Simulation summary

Pt4Se5STe2, sheet
functional: HSEsol
remark: doubtful: it includes the strain energy of another functional's geometry
energy of mixing from Pt2Se3Te and Pt2S3Te as such sheets: 0.333 meV/atom